Calculated properties

Crystal; Case; Theory; Remark; Result
amorphous InGaZnO_x (In/Ga/Zn molar ratio 3/1/1); "O atom (neighbours Ga at 1.84 Å (which has 5 O), Zn at 1.97 Å (5 O), In at 2.17 Å (6 O), In at 2.20 Å (4 O); 3.68 Å from the defect) at an O vacancy holding one H (charge -1; as H on metal; the missing O was bonded to 3 In; nearest metals In at 1.8 Å, In at 1.9 Å, In at 2.1 Å, Ga at 3.5 Å and In at 3.7 Å)"; r2SCAN ΔSCF; "not checked against measurements; a learned potential made the glass; it may ionize in a larger cell; metals trap two of the electrons, and in HSE06 such forms are almost never as stable as charge +1; without the cell's charged background, about 0.2 eV higher per unit of positive charge"; O 1s binding energy relative to the average for oxygen in the defect-free film -0.10 eV
the aqueous cleavage of the Si-O bond of Si(OH)3-OSiH3 (a cluster model of SiO2) by water (helped by NH4⁺); 3 further explicit waters, etchant at 1 mol/L, associative path; ωB97M-V/SMD//B3LYP-D4; this method missed its lab check; "activation free energy at 25 °C (largest rise from the reactants or any earlier minimum) 86.5 kJ/mol; log10 of the pseudo-first-order Eyring rate constant per bond in s⁻¹ at 25 °C and 1 mol/L etchant -2.4; per-bond log_10(k_TST/L mol⁻¹ s⁻¹) at 25 °C in the dilute limit -2.4"
CH adlayer on Si-terminated C54-TiSi2(111); in-plane cell area 1.36 nm²; r2SCAN+rVV10//rev-vdW-DF2; "not checked against measurements; may be too high, as it was run without spin"; "adsorbate formation energy averaged over the layer, 0.7 nm⁻², with chemical potentials set by CH4(g) and H2(g) 1.23 eV; adsorbate formation energy averaged over the layer, 2.2 nm⁻², with chemical potentials set by CH4(g) and H2(g) 1.16 eV; adsorbate formation energy averaged over the layer, 4.4 nm⁻², with chemical potentials set by CH4(g) and H2(g) 1.13 eV"
a-InGaZnO4 (low density, 5.24 g/cc); "O atom (bonded to 2 In and 1 Ga; 3.96 Å from the defect) at an O vacancy (charge +2; the missing O was bonded to 1 In, 1 Ga and 1 Zn; nearest metals Zn at 2.2 Å, Ga at 3.0 Å, Zn at 3.4 Å, In at 3.4 Å and Zn at 3.4 Å)"; LAK on r2SCAN geometries; "such values missed their lab check; a learned potential made the glass; the structure isn't a minimum in HSE06; includes a lasting rearrangement of the glass"; ¹⁷O quadrupole coupling constant (C_Q) 4.67 MHz